Calculated properties

Calculations on N_Te in Mg3CdTe4 (P-43m, #215) (alloy with an ordered atomic arrangement) with r²SCAN+rVV10 yield a nitrogen Bader net charge at a total defect charge of -1 of -2.12 e.
With DFT (r2SCAN), we obtain for N_P in InAlP2 (P-4m2, #115) a nitrogen Bader net charge at a total defect charge of 0 of -2.01 e and a nitrogen Bader net charge at a total defect charge of -2 of -2.14 e.